First-principles data

PET-OMat-S (machine-learned potential) gives tetragonal K₂MnI₂Cl₄ (I4/mmm) a heat of formation of -1.37 eV atom⁻¹. r2SCAN meta-GGA gives Sc2Te (C2/m) (remark: doubtful: it includes the strain energy of another functional's geometry) a heat of formation of -0.88 eV atom⁻¹. DFT (PBEsol) gives BaSrZr2O6 (I-42m) a heat of formation of -3.41 eV atom⁻¹. HSE06 hybrid DFT gives orthorhombic Ga₂Al₃As₄Sb (Imm2) a heat of formation of -0.48 eV atom⁻¹. r2SCAN+SOC gives tetragonal Mg₂Y₂Ag₃Au (I4mm) a heat of formation of -0.39 eV atom⁻¹. HSE06 hybrid DFT gives orthorhombic Y₂IrNiAl (Imm2) a heat of formation of -0.82 eV atom⁻¹. r2SCAN meta-GGA gives tetragonal HfWO₄ (I4₁md) a heat of formation of -2.75 eV atom⁻¹. MACE-MPA-0 (machine-learned potential) predicts that Hf6Nb6SnSi3 (R-3) has a heat of formation of -0.33 eV atom⁻¹. r2SCAN+SOC predicts that monoclinic Mg₃Au₂Zn₄ (C2/m) (remark: doubtful: it includes the strain energy of another functional's geometry) has a heat of formation of -0.28 eV atom⁻¹. MACE-MPA-0 (machine-learned potential) gives orthorhombic Ti₅C₄O (Immm) a heat of formation of -1.28 eV atom⁻¹. SevenNet-0 (machine-learned potential) gives orthorhombic TiNb₅Co₁₆Al₂ (Fmmm) a heat of formation of -0.25 eV atom⁻¹. r2SCAN+D3(BJ)-ATM predicts that RbK2PtO4 (I-4m2) (remark: doubtful: it includes the strain energy of another functional's geometry) has a heat of formation of -1.16 eV atom⁻¹.